RPBE gives Co(0001) surface alloy with 25 at.% Pd in the outermost layer (remark: the added element's arrangement is assumed) a d-band centre of top-layer Co with respect to EF of -1.40 eV and a d-band centre of top-layer Pd with respect to EF of -2.59 eV.